{"compound": "Bi2TeS5", "space_group": "Cmcm", "method": "r2SCAN+rVV10", "mass density [g/cm³]": 4.80, "energy relative to the most stable decomposition products [meV per atom]": 121, "atomisation energy per atom [eV/atom]": 3.01}